Task: estimate the r2SCAN result for AlGa₅Sb₆ (Pm).
Answer: calculated largest energy gap near the Fermi level 0.561 eV and calculated HOMO-LUMO gap 0.561 eV

Task: estimate the r2SCAN result for a (0 0 1)-oriented surface of IrNb (P2₁/m) (19.5 Å thin film).
Answer: workfunction 3.99 eV

Task: estimate the HSE06 result for a neutral Nb vacancy (VNb) in ZnNb₄Si (P4/mcc) (supercell size: 24 atoms, reference: pure elements) (remark: doubtful: it includes the strain energy of another functional's geometry).
Answer: energy of formation 3.55 eV

Q: What does r2SCAN give for Cd substituting for Al in AgAuAl2O4 (P-6m2) (1 in 8)?
A: The unit cell dimension a is 2.954 Å, the c-axis length is 12.19 Å, the average of the 6 shortest interatomic distances from the doping site is 2.162 Å and the volumetric strain based on volume per atom is 4.084 %.